DFT results

clean (110) facet of Mo, reaction Mo(PhEt)2 → C16H19Mo* + H* (by C-H scission; Mo(PhEt)2 = bis(ethylbenzene)molybdenum) at a full inhibitor layer of pyridine (bound by pyridine → C5H4N* + ½ H2; 4.6 per nm²), 1.54 nm² supercell, gas pressure 10 Pa | transition-state theory on r²SCAN+rVV10 (remark: not checked against measurements; a structure isn't fully relaxed; assumes that the H is carried off; with estimated vibrations) | log10 of the site-normalized net reaction rate in s⁻¹ at 150 °C, with competing channels neglected -13.6 | log10 of the site-normalized net reaction rate in s⁻¹ at 250 °C, with competing channels neglected -11.4 | log10 of the site-normalized net reaction rate in s⁻¹ at 350 °C, with competing channels neglected -9.9
(100)-oriented orthorhombic HfO2 on amorphous Al2O3, O atom (bonded to 3 Hf at 2.04 to 2.15 Å; 5.8 Å into the orthorhombic HfO2 from the interface) in a stack | r²SCAN ΔSCF on HSE06 geometries (remark: atoms' shifts narrowly missed their lab check; one small model of the interface) | ΔBE(O 1s) vs. the o-HfO2 interior mean -0.14 eV
β-gallium oxide, complex formed by a C dopant on an O site and an O-site vacancy (C(O)–V(O)), energetically preferred configuration in each charge state | DFT-r2SCAN (remark: not checked against measurements) | relaxation volume in charge state +2 with the Fermi level at the valence band maximum 7.1 Å3 | charge-state +2 relaxation volume, Fermi level pinned to the conduction band edge 21.5 Å3 | dΔE_f/dε for (001) in-plane biaxial strain (positive in tension), q = +2, εF = 0 at the VBM -210 meV/% | slope of defect formation energy vs. tensile strain, uniaxial stress along [100], charge +2, Fermi level at the valence band edge -64 meV/%
the reaction Nb(CH3)* → Nb* + CH3* on Si-terminated NbSi2(10-12) | RPBE//rev-vdW-DF2 (remark: the saddle has no imaginary mode on a rigid slab; an earlier saddle may be higher; the saddle is mainly another motion than the bond's breaking) | activation barrier relative to the adsorbed reactant 0.65 eV
dissociative electron ionisation of isolated GaF(NH2) (products: GaF, NH2⁺, 2 e⁻) | ωB97M-V//ωB97X-D3(BJ) (remark: not checked against measurements) | Eth (thermochemical, 0 K) 12.23 eV
cyclo[CCCH2CHCHCHCHCH2]* + * → cyclo[CCCH2CHCHCHCHCH]* + H* on IrAl(110) (Al/Ir-terminated) | rev-vdW-DF2 (remark: not checked against measurements) | surface reaction energy ΔE, each adsorbate in its own cell 0.22 eV
monoclinic P21/c Hf0.5Zr0.5O2 with 3.12% cation-site Ca doping and 1.56% of O sites vacant for charge compensation, on a (001) polar-phase template at -2% epitaxial strain, in its own energetically favored orientation, one Zr16Hf15CaO63 quasirandom configuration | r²SCAN+rVV10 | density (ρ) 7.961 g/cm^3 | effective polar phonon frequency 364 cm^-1
TiSi2 [Cmcm], Co on Ti's site | DFT-r2SCAN | relaxation volume in a 216-site supercell -2.4 Å3 | shortest defect–Si distance 2.21 Å | Co defect-atom offset from the site center, Δr 0.60 Å | Bader charge of the Co defect atom -0.52 e
HfO2/SiO2 dielectric stack on the (001) surface of Si0.75Ge0.25 constrained in plane to the Si lattice constant, Si atom (bonded to 1 H at 1.48 Å, 1 O at 1.66 Å, 1 Si at 2.32 Å and 1 Ge at 2.34 Å; 0.6 Å into the Si0.75Ge0.25 from the Si0.75Ge0.25/SiO2 interface at the channel's upper face) in a stack | HSE06 ΔSCF (remark: atoms' shifts narrowly missed their lab check; one small model of the interface; the alloy is an ordered stand-in; the frozen core made Si's shifts 12% too large in test molecules) | Si 2p binding energy shift relative to the average inside the Si0.75Ge0.25 layer 0.95 eV
bixbyite indium oxide [Ia-3], complex formed by a N dopant on an O site and a Si dopant on an In site (N(O)–Si(In)), charge state 0, C1 symmetry | PBEsol at r²SCAN's lattice (remark: the structure may be metastable in r2SCAN) | length of the defect's N-Si bond 1.740 Å | average distance between the defect Si atom and 3 neighboring O atoms 1.730 Å
interstitially incorporated Ru in amorphous HfSiO4, in the -1 charge state, mean over the most stable site of each cell | DFT-r2SCAN (remark: a learned potential made the glass) | q_Bader(Ru) -0.12 e | total spin magnetic moment 1 μ_B
the gas-phase reaction MoOBr2 → MoOBr + Br | ωB97M(2)//PBE0-D3(BJ) (remark: not checked against measurements) | ΔH_rxn at 298 K 372.1 kJ/mol
interstitially incorporated Ag in amorphous Ta36Si14N50, relaxation started from the biggest holes in the network, averaged over sites | DFT-r2SCAN (remark: a learned potential made the glass) | Bader effective charge of Ag at its stable site, positive for electron loss 0.26 e | Bader atomic volume of Ag in the relaxed resting position 16.3 Å3 | magnetic moment on Ag at its relaxed site 0.0 μ_B | d_min(Ag–X) at rest, X = any neighbouring atom 2.23 Å
Ru(CO)3⁻ formation by electron attachment to gas-phase RuBr(CO)3 with loss of a neutral bromine atom | r²SCAN-D4//ωB97X-D3(BJ) (remark: not checked against measurements) | Eth (thermochemical, 0 K) 1.03 eV
zinc blende AlN with Ca on 25% of the cation sites and Si on 25% of the cation sites, stress-free, one quasi-random Al24Ca12Si12N48 cell | r²SCAN+rVV10 (remark: not checked against measurements) | ΔE relative to wurtzite 120.4 meV per formula unit
the reaction HCHO* → HCO* + H* on Cu(111) | RPBE//rev-vdW-DF2 | transition-state energy referenced to the vapor-phase reactant 1.14 eV